DFT results

crystal; case; functional; remark; result
Cl-covered Si(001)-2×1, strained by −1.5% in its plane; reaction SiCl2(g) + Cl* → SiCl3* (insertion in a surface bond) at a surface Si atom, 2.29 nm² cell; ωB97M-V//r²SCAN+rVV10; not checked against measurements; "adsorption energy before reaction (negative if bound) -0.32 eV; reaction energy (from the separated reactants to the product) -1.39 eV"
clean GaAs(001) with the β2(2×4) reconstruction; reaction SiH4(g) → SiH3* + H* (dissociative adsorption) at the two atoms of one dimer (bare As and bare As), at a top dimer, A_cell = 2.55 nm²; ωB97M-V//r²SCAN+rVV10; not checked against measurements; "adsorption energy before reaction (negative if bound) -0.40 eV; reaction energy (from the separated reactants to the product) 0.47 eV"
otherwise H-passivated Ge(110) surface; reaction BH3(g) → BH2* + H* (dissociative adsorption) at two bonded surface atoms (bare Ge and bare Ge), surface supercell of 1.36 nm²; HSE06-D3(BJ)//r²SCAN+rVV10 with a ωB97M-V cluster correction; not checked against measurements; "adsorption energy before reaction (negative if bound) -1.01 eV; reaction energy (from the separated reactants to the product) -1.38 eV"
a-Si3N4 with 4.3 NH2/nm² and 4.3 NH/nm²; etch step (*N)3Si(NH2) + H2O(g) → (*N)3Si(OH) + NH3(g) (H2O replacing NH2), initial coordination shell of the reacting Si: 4 N at 1.73, 1.73, 1.79 and 1.79 Å, scissile bond 1.73 Å, supercell area 1.16 nm²; RPBE//r²SCAN+rVV10; "not checked against measurements; one patch of a glass that a learned potential made; one site of one small amorphous model; the surface is metastable, as it has a lower form"; adsorption energy before reaction (negative if bound) -0.29 eV
α-cristobalite SiO2(101) with 4.9 F per nm²; "etch step (*O)SiF3 + CH3F(g) → *OCH3 + SiF4(g) (CH3F breaking the last Si-O back bond; once the site has reacted with 2 HF), 1.63 nm² cell"; r²SCAN+rVV10; not checked against measurements; "adsorption energy before reaction (negative if bound) -0.45 eV; reaction energy (from the separated reactants to the separated products) -0.25 eV; reaction energy (from the separated reactants to the adsorbed products, before desorption) -0.48 eV; desorption energy of the gaseous product 0.23 eV"
Si(001) 2×1 surface, H-terminated away from the reaction site, with one C atom in the nearest top-layer site of the same kind not bonded to the reaction site; reaction B2H6(g) → BH3* + BH3(g) (dissociative adsorption) at the two atoms of one dimer (bare Si and bare Si), surface supercell of 2.36 nm²; rev-vdW-DF2//r²SCAN+rVV10; not checked against measurements; "adsorption energy before reaction (negative if bound) -0.28 eV; reaction energy (from the separated reactants to the separated products) -0.04 eV"
clean SrO-terminated (001) surface of tetragonal SrTiO3; etch step CH3Cl(g) → CH3 (on 1 O and 1 Sr) + Cl (on 2 Sr) (CH3Cl breaking its C-Cl bond), cell area 1.21 nm²; rev-vdW-DF2//r²SCAN+rVV10; not checked against measurements; "adsorption energy before reaction (negative if bound) -0.40 eV; reaction energy (from the separated reactants to the product) -1.72 eV"
α-AlF3(01-12) carrying one AlF3 adspecies; "ligand transfer F* + BCl3 → Cl* + BFCl2, which hands Cl to the added Al atom (originally bonded to 5 F; already with 2 Cl in place of as many F), cell area 1.92 nm²"; r²SCAN+rVV10; not checked against measurements; adsorption energy before reaction (negative if bound) -1.12 eV